First-principles data

Formula  System  Functional  Remark  Mean O-Zr ICOHP (added O bonded to 3 Zr) [eV]  Mean O-Zr bond order ICOBI (added O bonded to 3 Zr)
bare ZrN(100) following oxygen adsorption, 7.2 × 10¹⁴ cm⁻² O added  0.84 nm² slab cell  r2SCAN+rVV10  a rebuilt layer, which a real surface needn't reach; from a provisional projection; the slab may be too thin  -4.19  0.58